Computed values

formula  symmetry  functional  shear modulus G [GPa]  Young's modulus [GPa]
Al3Ir2  Immm  r2SCAN  108  278